| Crystal | Space group | System | Method | Electron effective mass m* [mₑ] |
|---|---|---|---|---|
| rhombohedral GaO₃Sc | R32, #155 | - | PBEsol+D3(BJ) | 0.46 |
| rhombohedral ordered MgPbTe₀.₅Se₁.₅ | R3m, #160 | - | PBE | 0.52 |
| tetragonal BaO₆PbSn₂ | P4/mmm, #123 | - | PBEsol | 0.22 |
| tetragonal beryllium selenate (BeSeO₄) | I4̄, #82 | on the lattice of BeSO4 | PBEsol | 0.71 |